First-principles data

Crystal; Symmetry; Functional; Remark; Highest optical phonon frequency at Γ [cm⁻¹]
Mg2HfZrO6; P4/mmm, tetragonal; SevenNet-0 (machine-learned potential); without LO-TO splitting; 842